Computed values

amorphous hydrogenated silicon-rich nitride (SiN:H) with 13 atomic percent hydrogen (simulation cell Si₅₂N₅₆H₁₆), reaction Si-H + HF → Si-F + H2 of one molecule with one Si-H bond, at one 1.48 Å bond picked as typical, with the attacked Si bonded to 1 H, 2 N and 1 Si, and the leaving H to 1 Si, at the transition state
functional: r²SCAN+rVV10
remark: the glass is a bond-switching model
partial-Hessian imaginary frequency (remaining host atoms fixed): 664 cm-1
leaving-group distance d(Si–H_lg) at the attacked Si: 1.64 angstrom
distance between the attacked Si and the F of the molecule: 2.11 angstrom
r(F_mol···H_transferred): 1.20 angstrom
distance d between the departing hydrogen and the hydrogen being transferred: 0.95 angstrom

B/P co-doped amorphous silica (3 B and 2 P per 14 Si, Si₂₈B₆P₄O₇₅ supercell), reaction P-O + HF → P-F + H-O of one molecule with one P-O bond, at one 1.57 Å bond picked as typical, with the attacked P bonded to 4 O, and the leaving O to 1 P and 1 Si at an angle of 134° to the bond, at the transition state
functional: r²SCAN+rVV10
remark: the glass is a bond-switching model; other bonds change too; the highest of 2 saddles; the H passes by way of another atom; a higher saddle may lie on the way
partial-Hessian imaginary frequency (remaining host atoms fixed): 123 cm-1
leaving-group distance d(P–O_lg) at the attacked P: 2.24 angstrom
distance between the attacked P and the F of the molecule: 1.56 angstrom
r(F_mol···H_transferred): 3.19 angstrom
internuclear distance r from the migrating H to the leaving-group O: 1.55 angstrom

amorphous SiBCN with 8% H (modelled as Si28B24N54C8H10), reaction B-C + H2O → B-OH + H-C of one molecule with one B-C bond, at one 1.61 Å bond picked as typical, with the attacked B bonded to 2 N and 1 C, and the leaving C to 1 B and 3 Si at angles of 102°, 110° and 132° to the bond, at the transition state
functional: r²SCAN+rVV10
remark: the glass is a bond-switching model; other bonds change too; a higher saddle may lie on the way
partial-Hessian imaginary frequency (remaining host atoms fixed): 837 cm-1
leaving-group distance d(B–C_lg) at the attacked B: 2.71 angstrom
distance between the attacked B and the O of the molecule: 1.39 angstrom
r(O_mol···H_transferred): 1.16 angstrom
internuclear distance r from the migrating H to the leaving-group C: 1.49 angstrom

amorphous Al2O3, reaction Al-O + H2S → Al-SH + H-O of one molecule with one Al-O bond, at one 1.75 Å bond picked as typical, with the attacked Al bonded to 4 O, and the leaving O to 3 Al at angles of 123° and 132° to the bond, at the transition state
functional: r²SCAN+rVV10
remark: a learned potential made the glass; other bonds change too; the attacked bond doesn't fully break
partial-Hessian imaginary frequency (remaining host atoms fixed): 409 cm-1
leaving-group distance d(Al–O_lg) at the attacked Al: 1.79 angstrom
distance between the attacked Al and the S of the molecule: 3.01 angstrom
r(S_mol···H_transferred): 2.14 angstrom
internuclear distance r from the migrating H to the leaving-group O: 1.04 angstrom

amorphous hydrogenated silicon with 10 at.% hydrogen content (simulated as H₁₂Si₁₀₈), reaction Si-H + H2 → Si-H + H2 of one molecule with one Si-H bond, at one 1.5 Å bond picked as typical, with the attacked Si bonded to H at 1.50, Si at 2.33, Si at 2.35 and Si at 2.48 Å, and the leaving H to 1 Si, at the transition state
functional: r²SCAN+rVV10
remark: a learned potential made the glass; other bonds change too
partial-Hessian imaginary frequency (remaining host atoms fixed): 1421 cm-1
leaving-group distance d(Si–H_lg) at the attacked Si: 1.74 angstrom
distance from the molecule-derived attacking H to the attacked Si site: 1.77 angstrom
H(attacking)–H(transferred) distance: 1.21 angstrom
distance d between the departing hydrogen and the hydrogen being transferred: 0.95 angstrom

amorphous organosilicate dielectric (SiCOH) averaging 0.33 methyl groups per silicon atom (simulated as Si₃₀C₁₀O₅₅H₃₀), reaction Si-CH3 + H2O → Si-OH + CH4 of one molecule with one Si-CH3 bond, at one 1.83 Å bond picked for a low transition state, with the attacked Si bonded to 3 O and 1 C, and the leaving C to 3 H and 1 Si at angles of 110°, 111° and 112° to the bond, at the transition state
functional: r²SCAN+rVV10
remark: the glass is a bond-switching model
partial-Hessian imaginary frequency (remaining host atoms fixed): 1220 cm-1
leaving-group distance d(Si–C_lg) at the attacked Si: 2.16 angstrom
distance between the attacked Si and the O of the molecule: 1.80 angstrom
r(O_mol···H_transferred): 1.19 angstrom
internuclear distance r from the migrating H to the leaving-group C: 1.41 angstrom

hydrogenated amorphous SiCN with 39 atomic percent hydrogen (simulated as Si₃₆N₂₂C₂₈H₅₄), reaction Si-N + CH3OH → Si-OCH3 + H-N of one molecule with one Si-N bond, at one 1.72 Å bond picked as typical, with the attacked Si bonded to 2 N and 2 C, and the leaving N to 3 Si at angles of 113° and 121° to the bond, at the transition state
functional: r²SCAN+rVV10
remark: the glass is a bond-switching model; the attacked bond doesn't fully break
partial-Hessian imaginary frequency (remaining host atoms fixed): 172 cm-1
leaving-group distance d(Si–N_lg) at the attacked Si: 1.85 angstrom
distance between the attacked Si and the O of the molecule: 2.12 angstrom
r(O_mol···H_transferred): 1.47 angstrom
internuclear distance r from the migrating H to the leaving-group N: 1.11 angstrom

porous low-k organosilicate glass (SiCOH) with two methyl groups per three Si atoms (simulated as Si₂₇C₁₈O₄₅H₅₄), reaction Si-O + H2 → Si-H + H-O of one molecule with one Si-O bond, at one 1.63 Å bond picked as typical, with the attacked Si bonded to 3 O and 1 C, and the leaving O to 2 Si at an angle of 133° to the bond, at the transition state
functional: r²SCAN+rVV10
remark: the glass is a bond-switching model
partial-Hessian imaginary frequency (remaining host atoms fixed): 726 cm-1
leaving-group distance d(Si–O_lg) at the attacked Si: 1.92 angstrom
distance from the molecule-derived attacking H to the attacked Si site: 1.70 angstrom
H(attacking)–H(transferred) distance: 1.15 angstrom
internuclear distance r from the migrating H to the leaving-group O: 1.10 angstrom

HfSiO₄ with an amorphous structure, reaction Hf-O + HCl → Hf-Cl + H-O of one molecule with one Hf-O bond, at one 2.11 Å bond picked as typical, with the attacked Hf bonded to 6 O, and the leaving O to 1 Si and 2 Hf at angles of 92° and 135° to the bond, at the transition state
functional: r²SCAN+rVV10
remark: a learned potential made the glass; the attacked bond doesn't fully break
partial-Hessian imaginary frequency (remaining host atoms fixed): 149 cm-1
leaving-group distance d(Hf–O_lg) at the attacked Hf: 2.14 angstrom
distance between the attacked Hf and the Cl of the molecule: 3.00 angstrom
r(Cl_mol···H_transferred): 1.28 angstrom
internuclear distance r from the migrating H to the leaving-group O: 1.96 angstrom

GeO₂ with an amorphous structure, reaction Ge-O + HF → Ge-F + H-O of one molecule with one Ge-O bond, at one 1.76 Å bond picked for a low transition state, with the attacked Ge bonded to 4 O, and the leaving O to 2 Ge at an angle of 110° to the bond, at the transition state
functional: r²SCAN+rVV10
remark: a learned potential made the glass; the attacked bond doesn't fully break
partial-Hessian imaginary frequency (remaining host atoms fixed): 617 cm-1
leaving-group distance d(Ge–O_lg) at the attacked Ge: 1.86 angstrom
distance between the attacked Ge and the F of the molecule: 2.03 angstrom
r(F_mol···H_transferred): 1.18 angstrom
internuclear distance r from the migrating H to the leaving-group O: 1.21 angstrom

amorphous SiOCN (hydrogen content 11 at.%, cell composition Si₄₀O₄₀N₁₈C₁₀H₁₄), reaction Si-O + HF → Si-F + H-O of one molecule with one Si-O bond, at one 1.65 Å bond picked for a low transition state, with the attacked Si bonded to 1 O, 2 N and 1 C, and the leaving O to 2 Si at an angle of 121° to the bond, at the transition state
functional: r²SCAN+rVV10
remark: the glass is a bond-switching model; the highest of 2 saddles
partial-Hessian imaginary frequency (remaining host atoms fixed): 492 cm-1
leaving-group distance d(Si–O_lg) at the attacked Si: 1.80 angstrom
distance between the attacked Si and the F of the molecule: 2.06 angstrom
r(F_mol···H_transferred): 1.22 angstrom
internuclear distance r from the migrating H to the leaving-group O: 1.16 angstrom

Si₃N₄ with an amorphous structure, reaction Si-N + H2 → Si-H + H-N of one molecule with one Si-N bond, at one 1.74 Å bond picked as typical, with the attacked Si bonded to 4 N, and the leaving N to 3 Si at angles of 109° and 130° to the bond, at the transition state
functional: r²SCAN+rVV10
remark: a learned potential made the glass; the attacked bond doesn't fully break
partial-Hessian imaginary frequency (remaining host atoms fixed): 1312 cm-1
leaving-group distance d(Si–N_lg) at the attacked Si: 1.86 angstrom
distance from the molecule-derived attacking H to the attacked Si site: 1.74 angstrom
H(attacking)–H(transferred) distance: 1.11 angstrom
internuclear distance r from the migrating H to the leaving-group N: 1.22 angstrom

bridged organosilica glass (SiCOH) with 25% CH₂ and 75% O bridges (simulated as Si₃₂C₁₆O₄₈H₃₂), reaction Si-O + HBr → Si-Br + H-O of one molecule with one Si-O bond, at one 1.62 Å bond picked as typical, with the attacked Si bonded to 4 O, and the leaving O to 2 Si at an angle of 144° to the bond, at the transition state
functional: r²SCAN+rVV10
remark: the glass is a bond-switching model; the attacked bond doesn't fully break
partial-Hessian imaginary frequency (remaining host atoms fixed): 235 cm-1
leaving-group distance d(Si–O_lg) at the attacked Si: 1.92 angstrom
distance between the attacked Si and the Br of the molecule: 2.47 angstrom
r(Br_mol···H_transferred): 2.90 angstrom
internuclear distance r from the migrating H to the leaving-group O: 0.97 angstrom

hydrogenated amorphous silicon carbonitride (SiCN:H) with 21% H (modelled as Si46N32C26H28), reaction Si-H + HF → Si-F + H2 of one molecule with one Si-H bond, at one 1.49 Å bond picked for a low transition state, with the attacked Si bonded to 1 H, 1 N and 2 C, and the leaving H to 1 Si, at the transition state
functional: r²SCAN+rVV10
remark: the glass is a bond-switching model; other bonds change too; the highest of 2 saddles; a higher saddle may lie on the way
partial-Hessian imaginary frequency (remaining host atoms fixed): 282 cm-1
leaving-group distance d(Si–H_lg) at the attacked Si: 1.83 angstrom
distance between the attacked Si and the F of the molecule: 3.60 angstrom
r(F_mol···H_transferred): 1.29 angstrom
distance d between the departing hydrogen and the hydrogen being transferred: 0.90 angstrom

Si₂₂C₂₂O₃₃H₆₆ model of organosilicate glass (SiCOH) with a methyl-to-silicon ratio of 1, reaction Si-CH3 + NH3 → Si-NH2 + CH4 of one molecule with one Si-CH3 bond, at one 1.84 Å bond picked as typical, with the attacked Si bonded to 3 O and 1 C, and the leaving C to 3 H and 1 Si at angles of 109°, 111° and 113° to the bond, at the transition state
functional: r²SCAN+rVV10
remark: the glass is a bond-switching model
partial-Hessian imaginary frequency (remaining host atoms fixed): 1074 cm-1
leaving-group distance d(Si–C_lg) at the attacked Si: 2.55 angstrom
distance between the attacked Si and the N of the molecule: 1.85 angstrom
r(N_mol···H_transferred): 1.16 angstrom
internuclear distance r from the migrating H to the leaving-group C: 1.55 angstrom

Si₄₄N₆₂H₂₆ supercell representing amorphous SiN:H with 20 at% H, reaction Si-H + H2 → Si-H + H2 of one molecule with one Si-H bond, at one 1.48 Å bond picked for a low transition state, with the attacked Si bonded to 1 H and 3 N, and the leaving H to 1 Si, at the transition state
functional: r²SCAN+rVV10
remark: the glass is a bond-switching model; other bonds change too
partial-Hessian imaginary frequency (remaining host atoms fixed): 608 cm-1
leaving-group distance d(Si–H_lg) at the attacked Si: 1.72 angstrom
distance from the molecule-derived attacking H to the attacked Si site: 2.25 angstrom
H(attacking)–H(transferred) distance: 1.19 angstrom
distance d between the departing hydrogen and the hydrogen being transferred: 0.90 angstrom

CaMgSi₂O₆ with an amorphous structure, reaction Si-O + H2O → Si-OH + H-O of one molecule with one Si-O bond, at one 1.59 Å bond picked as typical, with the attacked Si bonded to 4 O, and the leaving O to 1 Si and 2 Ca at angles of 129° and 130° to the bond, at the transition state
functional: r²SCAN+rVV10
remark: a learned potential made the glass; other bonds change too; the highest of 2 saddles; the attacked bond doesn't fully break; a higher saddle may lie on the way
partial-Hessian imaginary frequency (remaining host atoms fixed): 375 cm-1
leaving-group distance d(Si–O_lg) at the attacked Si: 1.57 angstrom
distance between the attacked Si and the O of the molecule: 3.43 angstrom
r(O_mol···H_transferred): 1.35 angstrom
internuclear distance r from the migrating H to the leaving-group O: 2.37 angstrom

SiOₓ (amorphous, x = 1.75, cell formula Si₄₀O₇₀), reaction Si-O + HF → Si-F + H-O of one molecule with one Si-O bond, at one 1.63 Å bond picked for a low transition state, with the attacked Si bonded to 4 O, and the leaving O to 2 Si at an angle of 119° to the bond, at the transition state
functional: r²SCAN+rVV10
remark: the glass is a bond-switching model; the attacked bond doesn't fully break
partial-Hessian imaginary frequency (remaining host atoms fixed): 603 cm-1
leaving-group distance d(Si–O_lg) at the attacked Si: 1.74 angstrom
distance between the attacked Si and the F of the molecule: 2.02 angstrom
r(F_mol···H_transferred): 1.26 angstrom
internuclear distance r from the migrating H to the leaving-group O: 1.13 angstrom

phosphosilicate glass (PSG) with P:Si = 1:8 (Si₃₂P₄O₇₄ model), reaction P-O + HF → P-F + H-O of one molecule with one P-O bond, at one 1.56 Å bond picked as typical, with the attacked P bonded to 4 O, and the leaving O to 1 P and 1 Si at an angle of 143° to the bond, at the transition state
functional: r²SCAN+rVV10
remark: the glass is a bond-switching model; other bonds change too; the highest of 3 saddles; the H passes by way of another atom; a higher saddle may lie on the way
partial-Hessian imaginary frequency (remaining host atoms fixed): 173 cm-1
leaving-group distance d(P–O_lg) at the attacked P: 2.23 angstrom
distance between the attacked P and the F of the molecule: 1.56 angstrom
r(F_mol···H_transferred): 3.17 angstrom
internuclear distance r from the migrating H to the leaving-group O: 1.52 angstrom

amorphous SiC:H with a hydrogen content of 42 at.% (simulation cell Si₄₀C₄₄H₆₀), reaction Si-Si + H2 → Si-H + H-Si of one molecule with one Si-Si bond, at one 2.41 Å bond picked as typical, with the attacked Si bonded to 3 C and 1 Si, and the leaving Si to 3 C and 1 Si at angles of 100°, 104° and 118° to the bond, at the transition state
functional: r²SCAN+rVV10
remark: the glass is a bond-switching model; other bonds change too; the highest of 4 saddles; the search may have missed a lower form
partial-Hessian imaginary frequency (remaining host atoms fixed): 1079 cm-1
Si(attacked)–Si(leaving) distance: 3.55 angstrom
distance from the molecule-derived attacking H to the attacked Si site: 1.49 angstrom
H(attacking)–H(transferred) distance: 2.85 angstrom
internuclear distance r from the migrating H to the leaving-group Si: 1.50 angstrom

SiO₂ with an amorphous structure, reaction Si-O + H2O → Si-OH + H-O of one molecule with one Si-O bond, at one 1.61 Å bond picked for a low transition state, with the attacked Si bonded to 4 O, and the leaving O to 2 Si at an angle of 132° to the bond, at the transition state
functional: r²SCAN+rVV10
remark: a learned potential made the glass; a higher saddle may lie on the way
partial-Hessian imaginary frequency (remaining host atoms fixed): 1000 cm-1
leaving-group distance d(Si–O_lg) at the attacked Si: 1.91 angstrom
distance between the attacked Si and the O of the molecule: 1.75 angstrom
r(O_mol···H_transferred): 1.17 angstrom
internuclear distance r from the migrating H to the leaving-group O: 1.27 angstrom

amorphous Ta2O5, reaction Ta-O + NH3 → Ta-NH2 + H-O of one molecule with one Ta-O bond, at one 1.92 Å bond picked for a low product, with the attacked Ta bonded to 5 O, and the leaving O to 2 Ta at an angle of 153° to the bond, at the transition state
functional: r²SCAN+rVV10
remark: a learned potential made the glass; the attacked bond doesn't fully break
partial-Hessian imaginary frequency (remaining host atoms fixed): 248 cm-1
leaving-group distance d(Ta–O_lg) at the attacked Ta: 2.28 angstrom
distance between the attacked Ta and the N of the molecule: 2.05 angstrom
r(N_mol···H_transferred): 1.63 angstrom
internuclear distance r from the migrating H to the leaving-group O: 1.05 angstrom

HfO₂ with an amorphous structure, reaction Hf-O + NH3 → Hf-NH2 + H-O of one molecule with one Hf-O bond, at one 2.2 Å bond picked as typical, with the attacked Hf bonded to 6 O, and the leaving O to 4 Hf at angles of 99°, 102° and 105° to the bond, at the transition state
functional: r²SCAN+rVV10
remark: a learned potential made the glass; other bonds change too; the attacked bond doesn't fully break
partial-Hessian imaginary frequency (remaining host atoms fixed): 324 cm-1
leaving-group distance d(Hf–O_lg) at the attacked Hf: 2.33 angstrom
distance between the attacked Hf and the N of the molecule: 2.20 angstrom
r(N_mol···H_transferred): 1.65 angstrom
internuclear distance r from the migrating H to the leaving-group O: 1.09 angstrom

Si₄O₅N₂ with an amorphous structure, reaction Si-N + HF → Si-F + H-N of one molecule with one Si-N bond, at one 1.71 Å bond picked as typical, with the attacked Si bonded to 1 O and 3 N, and the leaving N to 3 Si at angles of 113° and 119° to the bond, at the transition state
functional: r²SCAN+rVV10
remark: a learned potential made the glass; the attacked bond doesn't fully break
partial-Hessian imaginary frequency (remaining host atoms fixed): 830 cm-1
leaving-group distance d(Si–N_lg) at the attacked Si: 1.81 angstrom
distance between the attacked Si and the F of the molecule: 2.08 angstrom
r(F_mol···H_transferred): 1.24 angstrom
internuclear distance r from the migrating H to the leaving-group N: 1.22 angstrom